* rock salt AlN with Dy on 8.33% of the cation sites, stress-free, one quasi-random Al44Dy4N48 cell: r2SCAN+rVV10 (remark: not checked against measurements) unit-cell parameter a 4.137 Å
* Si0.5Ge0.5(100)-(2×1) at 1 ML H coverage (one H on each dimer atom), band of the bend of GeH bonded to Ge and two Si (mixed with the bend of GeH bonded to two Ge and Si; 4 modes per cell), supercell cross-section 1.2 nm²: r2SCAN+rVV10 (remark: not checked against measurements; this method's intensities are noisy on Si and Ge, and weak ones by twofold or more; one random arrangement of the alloy) infrared intensity per cell for polarization perpendicular to the surface 0.6 km/mol
* adlayer of CH on Si-terminated IrSi(011) (axes b < a < c), cell cross-section 1.57 nm^2: r2SCAN+rVV10//rev-vdW-DF2 (remark: not checked against measurements) ΔEf per adsorbate at 0.6 nm^-2 vs. CH4(g) and H2(g), mean 1.93 eV
* elementary step *HCl → *Cl + *H on the Si-terminated (111) surface of NiSi2: rev-vdW-DF2 stretched Cl-H bond length in the TS geometry (bond breaking) 1.53 Å, magnitude of the imaginary vibrational wavenumber at the saddle point, slab kept rigid 763 1/cm, Bader charge on the adsorbate in the transition state (net) -0.27 e, ZPE correction to the forward barrier -0.09 eV
* gas-phase reaction SnMe(NH2)3 → SnMe(NH2)2 + NH2: r2SCAN-D4//PBE0-D3(BJ) (remark: not checked against measurements) bond dissociation enthalpy, ΔH_298 281.7 kJ mol⁻¹
* gas-phase dissociative ionization e⁻ + Rh(EtCp)(C2H4)2 → Rh(EtCp)(C2H4) + C2H4⁺ + 2 e⁻: r2SCAN-D4//ωB97X-D3(BJ) (remark: not checked against measurements) thermochemical onset at 0 K 11.96 eV
* amorphous Si3N4 with 4.3×10¹⁴ cm⁻² NH2 and 4.3×10¹⁴ cm⁻² NH, reaction N-H* + HfCl4 → N-HfCl3* + HCl at a full inhibitor layer of CF3COOH (bound by CF3COOH + NH2* → C2O2F3* + NH3; 3.4 per nm²), less one molecule per cell,, 1.16 nm² supercell, gas pressure 10 Pa: transition-state theory on HSE06-D3(BJ)//r2SCAN+rVV10 (remark: not checked against measurements; its edge-sharing tetrahedra may be unusually reactive; one patch of a glass that a learned potential made; the slab has a lower form; with estimated vibrations) log10 of the site-normalized net reaction rate in s⁻¹ at 150 °C, with competing channels neglected 0.7, log10 of the site-normalized net reaction rate in s⁻¹ at 250 °C, with competing channels neglected 0.3, log10 of the site-normalized net reaction rate in s⁻¹ at 350 °C, with competing channels neglected 0.1
* InGaZnO4 in a low-density amorphous state at 5.53 g/cm³, In atom (bonded to 4 O and 1 H; to 5 O without the defect; 1.86 Å from the defect) at interstitial H (charge -1; as H on metal; nearest metals Zn at 1.7 Å, In at 1.9 Å, Zn at 3.0 Å, Ga at 3.3 Å and Ga at 3.5 Å): LAK on r2SCAN geometries (remark: such values missed their lab check, which had only other elements; a learned potential made the glass; usually not the lowest form at this charge) C_Q(¹¹⁵In) 145 MHz